| crystal | theory | remark | result |
|---|---|---|---|
| film of Ti$_3$AlN(110) on Sc$_2$Te$_3$(001) | r²SCAN+rVV10 | this method failed a lab check: work of separation | W$_{sep}$ 2.33 J m⁻² |
| film of Li$_2$Se(110) on ZrSiO$_4$(100) | r²SCAN+rVV10 | - | W$_{sep}$ 1.13 J m⁻²; shortest interfacial contact distance 1.94 Å; interfacial dipole energy -0.456 eV |
| film of Sr$_2$TiO$_4$(001) on Ba$_2$ZrO$_4$(001) | r²SCAN+rVV10 | - | W$_{sep}$ 0.587 J m⁻²; shortest interfacial contact distance 2.65 Å; interfacial dipole energy 0.00208 eV |
| film of KNbO$_3$(100) on InGaN$_2$(100) [wurtzite (11-20)] | r²SCAN+rVV10 | - | W$_{sep}$ 0.803 J m⁻²; shortest interfacial contact distance 1.99 Å; interfacial dipole energy -3.24 eV |